Ta(110) surface carrying 4.3 adsorbed chlorine atoms per nm², with no termination before adsorption, reaction HCl(g) → Cl(surface) + 1/2 H2(g), surface unit cell of 0.92 nm²
functional: r2SCAN+rVV10
remark: this method missed its lab check
mean reaction energy (from zero up to this coverage): -2.76 eV

SiC (space group P63mc), Sc_Si at an a-type edge threading dislocation, 4H polytype, b = 1/3⟨11-20⟩, line direction [0001], slip plane (1-100), lowest-energy core found, defect spacing 10.1 Å along the line
functional: DFT-r2SCAN
distance from Sc to its nearest atom (at the core, charge -1): 2.23 Å
Löwdin charge of Sc (at the core, charge -1): 1.17 e
distance of its best site from the core's centre (charge -1): 1.3 Å
excess Voronoi volume of its best site in the clean core (charge -1): 27.3 %

α-cristobalite SiO2(101) with 4.9 single silanols per nm², reaction O-Ga(NMe2)2* + H → O-Ga(NMe2)(NMeCH2)* + H2 (hydrogen abstraction by a radical; following O-H* + Ga(NMe2)3 → O-Ga(NMe2)2* + HNMe2; the grafted Ga is bonded to one O and one OH of the surface), 1.63 nm² cell
functional: rev-vdW-DF2//r2SCAN+rVV10
remark: not checked against measurements; includes a rearrangement after desorption
desorption energy of the gaseous product: -0.14 eV

MoSi2 (space group I4/mmm), freestanding 1.13 nm thick membrane with (110) surface orientation, made, thickness: 5 atomic layers, top-side adsorbate: ordered Cl at 5.6 atoms/nm², temperature: 300 K, transport direction: [1-10]
functional: DFT-r2SCAN
remark: not checked against measurements
ballistic conductance per width: 5.20 G₀/nm
ballistic conductance per cross-sectional area: 0.356 ×10¹⁵ S/m²
ratio to the bulk's ballistic conductance per area: 3.16
ratio to the bulk's conductivity (at the same constant relaxation time): 2.10
ratio to the clean film's ballistic conductance (along the same crystal direction): 0.932

inward migration of F at the ScSi(010) surface with Sc termination, with c < a < b, 10.3 fluorine atoms per square nanometre adsorbed (6 per cell), the most weakly bound one diffusing in from its most stable surface site to its most stable site up to 2.15 Å deep, the others staying on the surface
functional: BEEF-vdW + harmonic transition-state theory on rescaled rev-vdW-DF2 geometries and vibrations
remark: not checked against measurements; rough, as the saddle is mainly a motion of other atoms; the saddle leads to a state with another adatom moved
log10 of the rate constant in s⁻¹ (200 °C): 1.7
log10 of the rate constant in s⁻¹ (300 °C): 3.7
log10 of the rate constant in s⁻¹ (400 °C): 5.0

rutile GeO2 (space group P42/mnm), As on Ge's site, net spin 1 μB at charge 0 and 0 μB at charge -1
functional: HISS
remark: one charge is never the lowest (negative U)
mass-weighted displacement ΔQ between the charge states (0/-1): 1.37 amu^½ Å
largest displacement of an atom between the charge states (0/-1): 0.12 Å

Si0.5Ge0.5(100) with OH-terminated Si and H-terminated Ge on every dimer, on alternate sides of the row, reaction O-H* + WF6 → O-WF5* + HF (first ligand exchange), surface cell area 1.22 nm²
functional: rev-vdW-DF2//r2SCAN+rVV10
remark: not checked against measurements; one random arrangement of the alloy
adsorption energy before reaction (negative if bound): -0.36 eV
reaction energy (from the separated reactants to the separated products): -0.60 eV
reaction energy (from the separated reactants to the adsorbed products, before desorption): -1.02 eV
desorption energy of the gaseous product: 0.42 eV

a-InZnO (In:Zn = 1:2), O atom (bonded to 2 In and 2 Zn; 3.83 Å from the defect) at an O vacancy with one H 2.4 Å away (charge -1; as H on metal; the missing O was bonded to 2 In and 2 Zn; the metals nearest to the vacant site are In at 1.8 Å, Zn at 2.2 Å, In at 2.4 Å, Zn at 2.4 Å and Zn at 3.5 Å)
functional: HSE06 on r2SCAN geometries
remark: such values missed their lab check; a learned potential made the glass; it may ionize in a larger cell; metals trap two of the electrons, and in HSE06 such forms are almost never as stable as charge +1
quadrupole coupling C_Q of ¹⁷O: 1.53 MHz

a-InGaO (In:Ga = 1:5), Ga atom (bonded to 5 O at 1.89 to 2.05 Å), defect-free quenched configuration #8
functional: DFT-r2SCAN
remark: such values missed their lab check; a learned potential made the glass
quadrupole coupling C_Q of ⁷¹Ga: 16.0 MHz
field-gradient asymmetry η: 0.48

gaseous MgH(iPr), name: hydrido(isopropyl)magnesium
functional: binary-encounter-Bethe (BEB) theory on G0W0 levels//ωB97X-D3(BJ)
remark: not checked against measurements
total electron-impact ionization cross section at 10 eV: 0.362 Å²
total electron-impact ionization cross section at 12 eV: 1.11 Å²
total electron-impact ionization cross section at 15 eV: 2.92 Å²
total electron-impact ionization cross section at 20 eV: 6.14 Å²
total electron-impact ionization cross section at 30 eV: 10.2 Å²
total electron-impact ionization cross section at 50 eV: 12.8 Å²

rutile SnO2, V_Sn–Sb_Sn pair, q = -2, S = 1/2, approximately C1 symmetry
functional: PBEsol on HSE06 geometries
remark: not fully relaxed
net spin on all the O atoms: 1.02 electrons
net spin on all the Sb atoms: 0.00 electrons
net spin on all the Sn atoms: -0.02 electrons

Ni2Al3 (space group P-3m1), Mn on Ni's site, rich limits set by the pure elements or spontaneous vacancies, ignoring other compounds
functional: PBEsol on r2SCAN geometries
remark: not checked against measurements
solution energy (Ni-rich, Mn from bulk Mn): 1.92 eV
solution energy (Al-rich, Mn from bulk Mn): 0.36 eV